DFT results

formula & case & method & remark & result \\
\hline
amorphous SiO₂ with 4.1 Si-CH₃ groups/nm² & O atom (in C5H10O2; bonded to C, and to Si of the surface) of reacted tBuCOOH (turned into C6H13O2 (with CH3 from the slab, on Si)), 0.69 nm⁻² coverage & HSE06 ΔSCF on r2SCAN+rVV10 geometries & not checked against measurements; one small patch, and a learned potential made the glass; other products may be lower & core-level O 1s binding-energy shift (relative to O bonded to C in gaseous tBuCOOH) -1.08 eV \\
Al₂SiO₅/GaN(0001) stack & O atom (bonded to 1 Si at 1.59 Å and 1 Al at 1.74 Å with an angle of 117°; 5.3 Å into the amorphous Al2SiO5 from the interface at the N face (000-1) of GaN) in a stack & PBEsol ΔSCF on HSE06 geometries & atoms' shifts narrowly missed their lab check; one small model of the interface & EB − ⟨EB⟩ for O 1s (average taken inside the amorphous Al₂SiO₅) -0.91 eV; initial-state O 1s core-level shift with respect to the average line position inside the a-Al₂SiO₅ -0.93 eV; O 1s final-state shift vs. the mean BE inside the a-Al₂SiO₅ layer 0.02 eV \\
amorphous Al₂O₃/amorphous InGaZn₄O₇ heterostructure & O atom (bonded to 3 Al at 1.76 to 1.84 Å; 2.2 Å from the defect's centre; 3.6 Å into the amorphous Al2O3 from the interface) at an O vacancy (charge 0; 5.1 Å into the amorphous Al2O3 from the interface) in a stack & HSE06 ΔSCF & atoms' shifts narrowly missed their lab check; one small model of the interface; includes this model's interface dipole & EB − ⟨EB⟩ for O 1s (average taken inside the amorphous InGaZn₄O₇ without the defect) 0.70 eV \\
underdense amorphous InGaZnO₄ of density 5.24 g/cm³ & O atom (neighbours Zn at 1.88 Å (which has 4 O), Zn at 1.93 Å (4 O), In at 2.01 Å (5 O); 2.99 Å from the defect) at an O vacancy holding one H (charge +1; as H on metal; the missing O was bonded to 2 In and 2 Zn; nearest metals In at 2.2 Å, Zn at 2.3 Å, Zn at 3.2 Å, In at 3.3 Å and Ga at 3.5 Å) & r2SCAN ΔSCF & not checked against measurements; a learned potential made the glass; includes a lasting rearrangement of the glass; without the cell's charged background, about 0.2 eV higher per unit of positive charge & O 1s chemical shift in binding energy, referenced to the average of all O sites in the defect-free film -0.62 eV \\
amorphous indium gallium zinc oxide with an atomic ratio of In:Ga:Zn = 5:1:6 & O atom (of a hydroxyl; neighbours Zn at 2.04 Å (which has 5 O), Zn at 2.09 Å (4 O), In at 2.22 Å (6 O); H at 1.011 Å; 1.01 Å from the defect) at an O vacancy holding two H (charge +2; as one H on metal and a hydroxyl; the missing O was bonded to 2 In and 1 Ga; nearest metals Ga at 1.7 Å, In at 2.1 Å, Zn at 3.2 Å, In at 3.3 Å and Zn at 3.4 Å) & r2SCAN ΔSCF & a learned potential made the glass; without the cell's charged background, about 0.2 eV higher per unit of positive charge & O 1s chemical shift in binding energy, referenced to the average of all O sites in the defect-free film 1.46 eV \\
atomistic model 2 of the all-amorphous SiO₂-on-InGaZnO₄ stack & O atom (bonded to 1 H at 0.97 Å and 2 Ga at 1.95 Å; bonded to the added H; 4.1 Å into the amorphous InGaZnO4 from the interface) at N on O's site with added H (charge +4; spin moment 2 μB; 2.6 Å into the amorphous InGaZnO4 from the interface) in a stack & r2SCAN ΔSCF on HSE06 geometries & atoms' shifts narrowly missed their lab check; one small model of the interface; the mean of any spin-split line; includes a wider rearrangement of the stack & EB − ⟨EB⟩ for O 1s (average taken inside the amorphous InGaZnO₄ without the defect) 3.35 eV \\
amorphous indium gallium zinc oxide with an atomic ratio of In:Ga:Zn = 10:1:1 & O atom (neighbours In at 2.13 Å (which has 5 O), In at 2.15 Å (6 O), In at 2.19 Å (5 O), Zn at 2.24 Å (4 O)), defect-free, melt-quenched sample 2 & r2SCAN ΔSCF & not checked against measurements; a learned potential made the glass & O 1s chemical shift in binding energy, referenced to the average of all O sites in the defect-free film 0.19 eV \\
amorphous indium gallium zinc oxide with an atomic ratio of In:Ga:Zn = 2:1:2 & O atom (neighbours Zn at 1.98 Å (which has 4 O), Zn at 2.03 Å (5 O), In at 2.15 Å (6 O), In at 2.23 Å (5 O); 2.99 Å from the defect) at interstitial H (charge -1; as H on metal; nearest metals Zn at 1.8 Å, In at 1.8 Å, Zn at 3.0 Å, Ga at 3.0 Å and In at 3.0 Å) & r2SCAN ΔSCF & not checked against measurements; a learned potential made the glass; usually not the lowest form at this charge; includes a lasting rearrangement of the glass; without the cell's charged background, about 0.2 eV higher per unit of positive charge & O 1s chemical shift in binding energy, referenced to the average of all O sites in the defect-free film -0.30 eV \\